According to r2SCAN meta-GGA, MgCdHg2S4 [Cm] has a volume of 25 Å³/atom.